{"compound": "interface between Pt and a-SiO2", "method": "DFT-r2SCAN", "remark": "a learned potential made the glass", "effective work function [eV]": 5.11, "work function of the parted electrode [eV]": 5.38, "unrelaxed work of separation [J/m²]": 0.415}
{"compound": "interface between Y3Pt and a-HfO2", "method": "DFT-r2SCAN", "remark": "a learned potential made the glass; this method failed a lab check: effective work function on HfO₂", "effective work function [eV]": 3.27}
{"compound": "interface between HfZr and a-Al2O3", "method": "DFT-r2SCAN", "remark": "a learned potential made the glass; this method failed a lab check: effective work function on HfO₂", "effective work function [eV]": 3.69}
{"compound": "interface between PtSr and a-Al2O3", "method": "DFT-r2SCAN", "remark": "a learned potential made the glass; this method failed a lab check: effective work function on HfO₂", "effective work function [eV]": 3.35}
{"compound": "Pt3Hf on amorphous HfO2", "method": "DFT-r2SCAN", "remark": "a learned potential made the glass; this method failed a lab check: effective work function on HfO₂", "effective work function [eV]": 4.51}
{"compound": "interface between ZnSi and a-Al2O3", "method": "DFT-r2SCAN", "remark": "a learned potential made the glass; this method failed a lab check: effective work function on HfO₂", "effective work function [eV]": 4.03}
{"compound": "interface between BaPt and a-ZrO2", "method": "DFT-r2SCAN", "remark": "a learned potential made the glass; this method failed a lab check: effective work function on HfO₂", "effective work function [eV]": 3.58}
{"compound": "interface between Au3Ca and a-Al2O3", "method": "DFT-r2SCAN", "remark": "a learned potential made the glass; this method failed a lab check: effective work function on HfO₂", "effective work function [eV]": 3.88}
{"compound": "interface between Al3Tc and a-SiO2", "method": "DFT-r2SCAN", "remark": "a learned potential made the glass", "effective work function [eV]": 3.98, "work function of the parted electrode [eV]": 4.11, "unrelaxed work of separation [J/m²]": 0.770}
{"compound": "interface between AlFe and a-HfO2", "method": "DFT-r2SCAN", "remark": "a learned potential made the glass; this method failed a lab check: effective work function on HfO₂", "effective work function [eV]": 3.51}
{"compound": "interface between Pt and a-HfO2", "method": "DFT-r2SCAN", "remark": "a learned potential made the glass; this method failed a lab check: effective work function on HfO₂", "effective work function [eV]": 5.09}
{"compound": "interface between PtY and a-ZrO2", "method": "DFT-r2SCAN", "remark": "a learned potential made the glass; this method failed a lab check: effective work function on HfO₂", "effective work function [eV]": 3.67}
{"compound": "interface between Os3Ta and a-ZrO2", "method": "DFT-r2SCAN", "remark": "a learned potential made the glass; this method failed a lab check: effective work function on HfO₂", "effective work function [eV]": 4.27}
{"compound": "interface between CaMg and a-HfO2", "method": "DFT-r2SCAN", "remark": "a learned potential made the glass; this method failed a lab check: effective work function on HfO₂", "effective work function [eV]": 3.29}
{"compound": "interface between Ir3Ta and a-ZrO2", "method": "DFT-r2SCAN", "remark": "a learned potential made the glass; this method failed a lab check: effective work function on HfO₂", "effective work function [eV]": 4.51}
{"compound": "SbTa on amorphous Al2O3", "method": "DFT-r2SCAN", "remark": "a learned potential made the glass; this method failed a lab check: effective work function on HfO₂", "effective work function [eV]": 4.70}
{"compound": "interface between IrPt and a-Al2O3", "method": "DFT-r2SCAN", "remark": "a learned potential made the glass; this method failed a lab check: effective work function on HfO₂", "effective work function [eV]": 5.26}
{"compound": "interface between Sr3Pt and a-HfO2", "method": "DFT-r2SCAN", "remark": "a learned potential made the glass; this method failed a lab check: effective work function on HfO₂", "effective work function [eV]": 3.21}
{"compound": "Nb on amorphous Al2O3", "method": "DFT-r2SCAN", "remark": "a learned potential made the glass; this method failed a lab check: effective work function on HfO₂", "effective work function [eV]": 3.92}
{"compound": "interface between AuPt and a-HfSiO4", "method": "DFT-r2SCAN", "remark": "a learned potential made the glass; this method failed a lab check: effective work function on HfO₂", "effective work function [eV]": 5.34}
{"compound": "interface between Au3Hf and a-Al2O3", "method": "DFT-r2SCAN", "remark": "a learned potential made the glass; this method failed a lab check: effective work function on HfO₂", "effective work function [eV]": 4.36}
{"compound": "interface between Pt3Au and a-HfO2", "method": "DFT-r2SCAN", "remark": "a learned potential made the glass; this method failed a lab check: effective work function on HfO₂", "effective work function [eV]": 5.06}
{"compound": "interface between AuSr and a-Al2O3", "method": "DFT-r2SCAN", "remark": "a learned potential made the glass; this method failed a lab check: effective work function on HfO₂", "effective work function [eV]": 3.23}
{"compound": "Mg3Ca on amorphous HfO2", "method": "DFT-r2SCAN", "remark": "a learned potential made the glass; this method failed a lab check: effective work function on HfO₂", "effective work function [eV]": 3.27}